Task: estimate the HSE06 at r2SCAN's lattice result for the Li–Al complex (Liᵢ–Al_Si) in diamond cubic silicon (charge 0, C3v symmetry).
Answer: bond length Li-Al (at the defect, 64-site cell, one k-point) 2.428 Å and mean distance from Al to 4 Si neighbours (for the defect's Al, 64-site cell, one k-point) 2.435 Å